r²SCAN+rVV10 shifted to the HSE06 gap predicts that C12H12Br2CuN2O3 (P-1) has a refractive index n (λ → ∞) of 1.79, an optical permittivity ε_opt of 3.20, a RI at 589 nm of 1.82, a double refraction at long wavelengths of 0.392, a birefringence at 589 nm of 0.427 and an Abbe's number of 32.
r²SCAN+rVV10 gives TlDySiS4 (P21/m) a formation enthalpy of -1.4 eV/atom.